When a substrate-free MoS2 monolayer with sulfur vacancies on 1/16 of its top-face S sites and adsorbed B2H6 (0.72 intact molecules per nm²) is calculated with r2SCAN+rVV10, the shortest nonbonded distance from adsorbate B to surface S is 3.43 Å and the largest change in B-H bond length on adsorption is 0.005 Å.
We ran LAK + Boltzmann transport with a constant mean free path on CuAu-type BiNa (crystal structure from r2SCAN) (remark: the same calculation in r2SCAN missed its lab check; without dispersion, so weakly bound layers or chains may lie too far apart; the lattice has imaginary phonons at 295 K in one or more functionals; so anisotropic that a polycrystal's value can lie far from the mean) and found that its apparent carrier density from the size of the mean Hall coefficient at 295 K is 3.75 ×10²² cm⁻³ and its Hall mobility at 295 K per nm of mean free path is 1.35 cm²/(V s).
We ran scalar-relativistic MP2 on the Ne–Nb pair (neutral atoms, isolated) (lowest electronic state found, relative to the separated-atom limit) (remark: not checked against measurements) and found that its interaction energy (0.3 Å apart) is 3179.6 eV, its interaction energy (0.35 Å apart) is 2166.3 eV, its interaction energy (0.4 Å apart) is 1537.6 eV, its interaction energy (0.45 Å apart) is 1128.2 eV, its interaction energy (0.5 Å apart) is 843.2 eV and its interaction energy (0.6 Å apart) is 471.5 eV.
When the gas-phase dissociative ionization e⁻ + 4-NCC6H4NH2 → C6H6N⁺ (SMILES Nc1cc[c]cc1) + CN + 2 e⁻ (parent molecule: 4-aminobenzonitrile) is calculated with r2SCAN-D4//ωB97X-D3(BJ), the thermochemical threshold energy at 0 K is 13.25 eV.